DFT results

tetragonal PbTiO3 with Ga replacing Ti at a head-to-tail 90° (101) domain wall, -1 charge state, defect on the (0.5, 0.5, 0.5) site of the nonpolar parent phase's unit cell, one defect for every 89 Å² of wall; r²SCAN+rVV10; shortest bond of Ga (at its best place at the wall) 1.89 Å; Bader charge of Ga (at its best place at the wall) 2.00 e; shortest bond of Ga (in its preferred domain) 1.86 Å; Bader charge of Ga (in its preferred domain) 1.99 e